Computed values

Crystal & Space group & Case & Theory & Isotropic aggregate V_P [km/s] & Aggregate shear-wave velocity V_S [km/s] & Θ_D (elastic) [K] \\
\hline
Cr4CoRh & F-43m & - & SevenNet-l3i5 (machine-learned potential) & 6.097 & 3.065 & 442.2 \\
WRh3 & Pm-3m & - & HSEsol & 6.291 & 3.506 & 486.9 \\
Ga4P3N & Pm-3m & on the lattice of Ga4As3N & PET-OMat-S (machine-learned potential) & 4.484 & 2.650 & 336.7 \\
ordered IrAl0.5Ga0.5 & Fm-3m & - & r²SCAN & 4.900 & 2.255 & 316.6 \\
FeCo5 & Cmmm & - & r²SCAN & 5.981 & 3.040 & 456.4 \\
La6In2N & Fm-3m & - & PET-OMat-S (machine-learned potential) & 3.151 & 1.712 & 182.5 \\
LaHg2Tl & Fm-3m & - & PET-MAD-S 1.6 (machine-learned potential) & 2.313 & 0.891 & 101.5 \\
CsNa2Sb & Fm-3m & - & MACE-MPA-0 (machine-learned potential) & 2.474 & 1.163 & 121.5 \\
RhCoHgAl & F-43m & - & MACE-MPA-0 (machine-learned potential) & 4.489 & 1.869 & 255.7 \\
TiZn7 & Fm-3m & - & PET-OMAD-S (machine-learned potential) & 4.265 & 2.128 & 292.7 \\
antiperovskite FeCo3N & - & - & GGA-PBEsol & 7.108 & 3.844 & 592.7 \\
SrPdFeAl5 & Imm2 & - & r²SCAN & 5.684 & 3.366 & 418.8 \\
CsGaCl3 & Pm-3m & - & MACE-MPA-0 (machine-learned potential) & 3.687 & 1.880 & 205.0 \\
ScNbZn4 & F-43m & - & PET-OMat-S (machine-learned potential) & 5.109 & 2.955 & 386.4 \\
MnGa2 & P4/mmm & - & optPBE-vdW & 5.120 & 3.020 & 393.6 \\
MnFe2Pb3 & Cmmm & - & r²SCAN & 3.252 & 1.795 & 214.8 \\
Zr6PtSn & Pm-3 & - & PET-OMAD-S (machine-learned potential) & 4.466 & 2.276 & 278.0 \\
Ta3MoN2 & P-3m1 & P-3m1 order with 25% unlike pairs & GGA-PBEsol & 5.521 & 2.796 & 397.6 \\
Ca8Cu & Fm-3m & - & SG4 & 4.234 & 2.342 & 230.3 \\
Cu3Co2PtNi2 & Fmmm & - & r²SCAN & 5.200 & 2.647 & 387.5 \\
NbPtCu4 & F-43m & - & PET-MAD-S 1.6 (machine-learned potential) & 5.179 & 2.711 & 385.6 \\
MnFeGa & Pnma & - & GGA-PBEsol & 5.602 & 3.037 & 436.0 \\
A15 Ta3Au & Pm-3n & - & EAM (force field) & 3.884 & 1.756 & 221.1 \\
LiVPtZn & F-43m & - & N12 & 4.971 & 2.717 & 382.0 \\
NaAg3TiTe4 & P-43m & - & SevenNet-l3i5 (machine-learned potential) & 2.622 & 1.050 & 110.9 \\
MnRhCoGe & F-43m & - & PET-OMat-S (machine-learned potential) & 5.390 & 2.665 & 378.6 \\
Au2ZnGa3 & Pn-3m & - & MACE-MPA-0 (machine-learned potential) & 3.000 & 1.072 & 134.5 \\
MgScRhPt & F-43m & - & PET-MAD-S 1.6 (machine-learned potential) & 4.377 & 2.103 & 279.8 \\
CoNiAl2 & Fm-3m & - & EAM (force field) & 5.316 & 2.235 & 318.5 \\
Tm3PbB & Pm-3m & - & PET-OMat-S (machine-learned potential) & 3.786 & 2.393 & 270.3 \\
antiperovskite Ba3SnO & Pm-3m & - & r²SCAN & 3.726 & 2.220 & 228.9 \\
Li2CaGe & Fm-3m & - & r²SCAN & 5.269 & 3.212 & 404.0 \\